gaseous Pt(cod)⁻, doublet, anion of: (1,5-cyclooctadiene)platinum by ωB97X-D3(BJ) => minimum Pt–C distance between central atom and ligand 2.060 Å, maximum centre-to-ligand Pt–C distance 4.397 Å
gaseous Pt(MeCp)Me3, name: trimethyl(methylcyclopentadienyl)platinum by ωB97X-D3(BJ) => minimum Pt–C distance between central atom and ligand 2.049 Å, maximum centre-to-ligand Pt–C distance 2.328 Å, θ_C-Pt-C 86 °, smallest C-Pt-MeCp angle 127 degrees, largest C-Pt-MeCp angle 129 degrees
gaseous Pt(vtms)(CO)3, vtms: vinyltrimethylsilane by PBE0-D3(BJ) => smallest Pt-C interatomic distance, central atom to ligand 1.921 Å, longest Pt–C coordination distance at the Pt center 2.342 Å, IAO charge on the central Pt 0.82 e, Bader charge of the central Pt atom 0.30 e